Simulation summary

PET-OMAD-S (machine-learned potential) run on RhCuAl6 (Cmmm) finished: mean atomic volume = 15 A^3/atom